DFT results

Within HSE06, HfSiC2 in P-4m2 is found to have a calculated maximum gap around the Fermi energy of 0.506 eV and a calculated highest occupied to lowest unoccupied eigenvalue gap of 0.506 eV.